DFT results

MS0 run on Al3NiRu [P3m1, trigonal] finished: average DOS within approximately ±0.2 eV of the Fermi level = 0.603 states/eV per atom